Calculated properties

Experimentally, SiO2 (phase not stated) has an electron affinity of 0.9 eV.
Q: What does hybrid DFT (HSE06) give for the (001) surface of alpha-cristobalite SiO2 (space group P41212) (7.1 Å film)?
A: The electron affinity is 4.20 eV.